DFT results

a-InGaZnO4 (cooling rate 270 K/ps), Ga atom (with a share of the trapped electrons; neighbours O at 1.86, 1.93 and 1.97 Å; nearest metal In at 2.60 Å; 2.41 Å from the defect) at an O vacancy holding one H (charge -1; as H on metal; the missing O was bonded to 1 In, 1 Ga and 2 Zn; nearest metals Ga at 1.9 Å, Zn at 2.1 Å, In at 2.3 Å, Ga at 2.4 Å and Zn at 2.5 Å) by HSE06 on r²SCAN geometries (remark: such values missed their lab check; a learned potential made the glass; metals trap two of the electrons, and in HSE06 such forms are almost never as stable as charge +1) => ⁷¹Ga C_Q -19.8 MHz, quadrupole asymmetry parameter η 0.63